According to GFN1-xTB (tight binding), Sn5SiGe6 (P3m1) has a volume per atom of 27.4 Å³/atom.

At the TM level, Sn3Ge3SeS3Te2 (P1) (P1 configuration, 50% heteroatomic pairs) (remark: doubtful: it includes the strain energy of another functional's geometry) shows an energy relative to the Cm ordering of -2.827 meV per atom.